1. NV [P$\bar{6}$m2, hexagonal], Ir-for-N substitution ($\mathrm{Ir_{N}}$), Δμ$_i$ ≤ 0 and vacancy E$_f$ ≥ 0 as the only bounds on the rich limits, no limits from other compounds: r²SCAN (remark: not checked against measurements; may not be converged with the cell's size) dissolution energy of Ir from bulk Ir (V-rich) 7.36 eV, dissolution energy of Ir from bulk Ir (N-rich) 10.07 eV
2. Rh_i in a-SiBCN:H (8% H), charge 0 e, most stable site in each amorphous cell, cell-averaged: HSE06 on r²SCAN geometries (remark: not checked against measurements; the glass is a bond-switching model; the guest binds to a flaw of the glass in some cells; the glass settled further in some cells; charge or spin leaves the guest in some cells) dissolution energy with respect to a free Rh atom -4.28 eV